Computed values

Crystal, Symmetry, Method, Result
Ba1 Cu2 Ge1, "C2/m, monoclinic", r2SCAN meta-GGA, bulk modulus K 59 GPa
ordered ZrPtGa0.5Al0.5, "P-6m2, hexagonal", r2SCAN meta-GGA, a 4.459 Å; unit-cell edge length c 6.016 Å